{"formula": "BH2OC(CH3)(CHC(CH3)(O)) adsorbed on Rh(111)", "xc": "rev-vdW-DF2", "remark": "some starts fell apart, so it may be short-lived", "shortest B–Rh bond length between adsorbate and surface [Å]": 2.10, "shortest H–Rh bond length between adsorbate and surface [Å]": 1.67, "shortest O–Rh bond length between adsorbate and surface [Å]": 2.07, "shortest C–Rh bond length between adsorbate and surface [Å]": 2.11, "longest B–H bond in the adsorbed species [Å]": 1.44, "boron–oxygen bond length in the adsorbate [Å]": 1.45}
{"formula": "Si(001)-2×1 with all other surface sites capped by H", "case": "band of the rock of SiH2 bonded to two Si (one mode per cell) at the reacting site before the step Cl* + H* → HCl(g) (with both atoms from the first of two neighbouring top atoms that aren't dimerised (SiH-Cl and SiH-H); each site atom also has an outer H), simulation cell of 2.4 nm²", "xc": "PBEsol", "remark": "not checked against measurements; less sure, as it couples to atoms that were held", "out-of-plane IR intensity per cell [km/mol]": 0.0}
{"formula": "the gas-phase reaction B(NEt2)3 → BH(NEt2)2 + EtN=CHMe", "xc": "CCSD(T)//PBE0-D3(BJ)", "remark": "not checked against measurements", "enthalpy of activation, ΔH‡, at T = 298 K for one step [kJ mol⁻¹]": 283.6}
{"formula": "wurtzite GaN with Gd on 41.7% of the cation sites", "case": "stress-free, one quasi-random Ga28Gd20N48 cell", "xc": "r2SCAN+rVV10", "remark": "not checked against measurements", "thickness-mode electromechanical coupling coefficient kt² [%]": 9.5}
{"formula": "the reaction Co(CO)3(NO)* → Co(CO)2(NO)* + CO* on Al/Co-terminated CoAl(110)", "xc": "optB88-vdW//rev-vdW-DF2", "remark": "the same calculation in rev-vdW-DF2 missed its lab check", "activation barrier relative to the adsorbed reactant [eV]": 0.22, "transition-state energy relative to the gas-phase reactant [eV]": -2.65}
{"formula": "single gas-phase pair of neutral Cl and Sn atoms", "case": "positive sign corresponds to δ+ on Sn, lowest electronic state obtained", "xc": "scalar-relativistic r2SCAN", "dipole at 0.6 Å internuclear separation [D]": -2.37, "dipole at 0.7 Å internuclear separation [D]": 0.07, "dipole at 0.8 Å internuclear separation [D]": 0.28, "dipole at 0.9 Å internuclear separation [D]": -0.27, "dipole at 1 Å internuclear separation [D]": -0.99, "dipole at 1.1 Å internuclear separation [D]": -1.65}
{"formula": "gaseous NMe2", "case": "name: dimethylaminyl radical", "xc": "r2SCAN-D4//ωB97X-D3(BJ)", "remark": "not checked against measurements", "IE_v [eV]": 9.36, "VEA [eV]": 0.18, "vertical photodetachment energy of the anion [eV]": 0.45}
{"formula": "V_O with NH added, near the amorphous HfO2/amorphous In3GaZn2O8 interface", "case": "0.5 angstroms inside the In3GaZn2O8 (amorphous) from interface 1", "xc": "HISS", "remark": "one site in one model; the passivant doesn't stay bonded at the defect; not checked against measurements", "EB vs. free NH radical, positive if bound, constant charge +1 [eV]": 4.01}